Computed values

Compound  Symmetry  System  Theory  Remark  Result  expt.
Ba13Nb14O42 (1-10) surface  P-1  -  DFT-r2SCAN  -  specific surface energy 1.27 J/m^2  -
B2 YZn  Pm-3m  -  DFT-r2SCAN  -  mean formation energy of a set of vacancies 1.50 eV  -
Tm4Zr3O12  P-1  ion: O, by: vacancy, directions: 1  r²SCAN (on a learned potential's structures, which DFT didn't relax again where its forces were small, with any size correction from that potential's own relaxations)  -  O vacancy migration barrier along the lowest-energy path 0.72 eV  -
Ca2SeCl2  P-3m1  -  r²SCAN+rVV10  -  shear modulus 16 GPa; Young's modulus 41 GPa  -
garnet-type Na3Ga3Te2O12 (110) surface  -  -  DFT-r2SCAN  perhaps lowered by a distortion  specific surface energy 1.58 J/m^2  -
uzonite (tetraarsenic pentasulfide)  -  -  r²SCAN+D4  -  ρ_calc 3.32 g/cc; decomposition energy (negative if stable) 7 meV atom⁻¹  density = 3.41 g/cm³ (uzonite, from X-ray cell)
AcAu2Cd4 (211) surface  P42/mnm  -  DFT-r2SCAN  -  workfunction 3.80 eV  -
La6FeSn2  Fm-3m  temperature: 1200  PET-MAD  -  max(αa, αb, αc) − min(αa, αb, αc) for 300–1200 K (MD, universal ML potential) 0.0 ppm/°C  -
Eu3(BO3)2  C2/c  -  DFT-r2SCAN  -  theoretical bandgap energy 0.58 eV  -
LiCaZn2Ge2  P-3m1  -  DFT-r2SCAN  -  ρ_calc 4.87 g/cc; decomposition energy (negative if stable) 21 meV atom⁻¹; cohesive energy of the solid 2.83 eV atom⁻¹; density of states at the Fermi level 0.35 per eV per atom  -
GdPd2Si2 (101) surface  I4/mmm  -  DFT-r2SCAN  -  workfunction 3.00 eV  -
magnesium telluride  F-43m  -  DFT-HSE06  -  total magnetic moment per atom 0.00 μB per atom  -
TaRh4Zn3  P4/mmm  -  DFT-r2SCAN  -  K0 215 GPa  -
Cu2In2TeS3  C2  -  DFT-r2SCAN  -  enthalpy of formation -0.55 eV atom⁻¹  -
La7Ga16HfO36  P1  -  DFT-r2SCAN  -  enthalpy of formation -2.60 eV atom⁻¹  -
LiRh2Bi  Fm-3m  (110) surface  DFT-r2SCAN  -  specific surface energy 0.97 J/m^2  -